DFT results

Lu2Pt2O7 (space group Fd-3m), -2.4% biaxial strain in the (111) plane; DFT (PBEsol); hole effective mass m_h* harmonically averaged over directions 1.344 m₀; median of the optical transition energies 5.601 eV; energy relative to the unstrained structure 17.30 meV atom⁻¹; ⟨σ_∥⟩ (tension positive) -9.886 GPa
trigonal SrTlO6I (space group P312, no. 149); r2SCAN meta-GGA (remark: doubtful); hole effective mass m_h* harmonically averaged over directions 5.712 m₀